Calculated properties

- EuCu$_{2}$Al [#166]: DFT-PBEsol density 6.672 g/cm^3, average nearest-neighbor distance 2.574 Å, lattice parameter along the a axis 4.214 Å, c-axis length 14.86 Å, mean Eu-site bond distance (CN = 14) 3.267 Å